the gas-phase reaction CH3NNH → CH3 + NHN
functional: a collision-limit estimate on ωB97M-V//PBE0-D3(BJ) with Lindemann falloff
remark: not checked against measurements
log10 of an upper bound on the rate constant in s⁻¹ at 300 °C, in 100 Pa of N2: -5.7

thermal Ru ALD on Ru(0001) (Ru(CH2CHCH2)2(COD)/purge/O3/purge), doses: 10 Pa for 2 s then 100 Pa for 10 s, with 5 s purges, cod: 1,5-cyclooctadiene
functional: a mean-field microkinetic model on RPBE//rev-vdW-DF2 (worse than guessing on published processes)
remark: this model missed its lab check; the model has no sink for the precursor's carbon, so any that stays limits growth; etching; that may be false, as this functional puts deposition too far uphill; etching may be this functional's error
net GPC (Ru, 400 °C): -1.1 atoms/nm²

TiSi2 [Fddd], fluorine interstitial (F(i)), P_F2 = 1 bar, solid solution only, compounds not considered
functional: r²SCAN+rVV10 on rescaled r²SCAN geometries
remark: not checked against measurements; beyond the dilute limit, so only a formal value
log10 of the equilibrium concentration of dissolved F in atoms per host atom at 100 °C: -1.4

PH3 on hydroxylated m-HfO2(-111) (2.3 terminal OH, 2.3 bridging OH, 2.3 H2O per nm²), adsorbed without dissociation, 0.76/nm²
functional: r²SCAN+rVV10
length of the shortest adsorbate-to-surface P-Hf bond: 2.87 Å
largest change in P-H bond length on adsorption: -0.010 Å

SiO2 [P3121], α-quartz structure, in compression along [0001], other stresses relaxed
functional: r²SCAN
remark: past the first instability in r2SCAN
dilatation ΔV/V_0 at an applied compressive strain of 24%: -3.5 %

HfSi2 [Cmcm], randomly located hafnium vacancy defects (V_Hf), 5.9 defects per 100 lattice sites, i.e. 18% of the Hf sublattice
functional: GGA-PBEsol
typical Hf–Hf NN distance: 3.39 Å
typical distance d(Hf–Si) to the closest Si atom: 2.64 Å
typical Si–Si NN distance: 2.46 Å

Sc3MgRu2 [P4/mmm], single-crystalline, specularity parameter p = 0, average over crystal orientations
functional: PBEsol + a Boltzmann size-effect model
remark: not checked against measurements; its bulk resistivity comes from a calculation that missed its lab check
thin-film resistivity at 295 K and 5 nm thickness: 25.1 μΩ-cm
thin-film resistivity at 295 K and 10 nm thickness: 18.8 μΩ-cm
thin-film resistivity at 295 K and 20 nm thickness: 15.4 μΩ-cm
thin-film resistivity at 295 K and 50 nm thickness: 13.5 μΩ-cm

H2 adsorbed on the Mo(110) surface precovered with 7.1 × 10^14 CO/cm², cell cross-section 1.12 nm^2
functional: RPBE//rev-vdW-DF2
remark: the same calculation in rev-vdW-DF2 missed its lab check on clean surfaces
adsorption energy, with more negative values meaning stronger binding: -0.07 eV

β-Si3N4 [P6_3/m], silver interstitial (Ag(i)), total magnetic moment 1 μB for q = 0 and 0 μB for q = -1
functional: r²SCAN
remark: such values missed their lab check
E_rel (q = 0, from the q = -1 geometry): 0.92 eV
Huang–Rhys factor S for relaxation in charge state 0 from the geometry of charge state -1: 16
effective phonon energy at charge 0, 0/-1 configuration coordinate: 48 meV
E_rel (q = -1, from the q = 0 geometry): 0.79 eV
Huang–Rhys factor S for relaxation in charge state -1 from the geometry of charge state 0: 14
effective phonon energy at charge -1, 0/-1 configuration coordinate: 46 meV

amorphous InGaZnO4 of low density (4.75 g/cm³), Zn atom (bonded to 3 O; to 4 O without the defect; 3.17 Å from the defect) at an O vacancy holding two H (charge +2; as one H on metal and a hydroxyl; the missing O was bonded to 1 In and 3 Zn; nearest metals Zn at 1.9 Å, In at 1.9 Å, Zn at 2.0 Å, Zn at 3.1 Å and Zn at 3.2 Å)
functional: HSE06 on r²SCAN geometries
remark: such values missed their lab check; a learned potential made the glass
⁶⁷Zn quadrupolar coupling constant C_Q: 47.4 MHz

ZrN [Fm-3m], free-standing (110) slab, 0.65 nm thick,, thickness 4 ML, temperature 300 K, current direction [1-10]
functional: PBEsol on rescaled r²SCAN geometries
remark: not checked against measurements; functionals differ widely on its moments
ballistic conductance divided by width (G_b/W): 6.36 G₀/nm
conductance per unit cross-section in the ballistic limit: 0.765 ×10¹⁵ S/m²
(G_bal/A)/(G_bal/A)_bulk: 0.669
σ/σ_bulk (same constant τ): 0.410

reaction of HF with B(OH)2(NHSiH3) in water to give SiH3(NH2) and BF(OH)2, purely implicit solvation in pure water, undissociated molecules at 1 M
functional: PBE0-D3(BJ)/SMD//B3LYP-D4
remark: ωB97M-V favors borates' fluorination far too much, to judge by measurements; the continuum hydrates HF too weakly
Gibbs free energy of reaction at 25 °C: -38.4 kJ/mol